First-principles data

## CaN2 (calcium diazenide) (I4/mmm)
r2SCAN meta-GGA results
N–N nearest-neighbor distance: 1.26 angstrom
distance between the nearest calcium and nitrogen atoms: 2.35 angstrom

## Mg3Nb6O11 (P-3m1), for T = 300 K
r2SCAN meta-GGA results
cubic-to-harmonic force ratio in percent at classical thermal displacements: 13
4ph percentage of the scattering rate of heat-carrying modes: 2
wave-like tunneling share of κ_L in percent: 2

## F3O3Ru2 (R-3)
PBEsol+U results
static k value: 18.7

## Ag2MgSiTe4 (I-42m), electrons
HSE06 + SOC results
thermoelectric power (TEP) at 900 K with doping of 1e+18 per cubic centimetre: -561 uV/K
thermoelectric power (TEP) at 900 K with doping of 1e+19 per cubic centimetre: -370 uV/K
thermoelectric power (TEP) at 900 K with doping of 1e+20 per cubic centimetre: -208 uV/K
thermoelectric power (TEP) at 900 K with doping of 1e+21 per cubic centimetre: -91 uV/K